Calculated properties

SevenNet-l3i5 (machine-learned potential) run on orthorhombic Cs2CdClF3 [Immm] (remark: doubtful: the cell and its end members may not have kept one structure) finished: mixing energy relative to Cs2CdCl4 and Cs2CdF4 in the I4/mmm structure = 74.09 meV per atom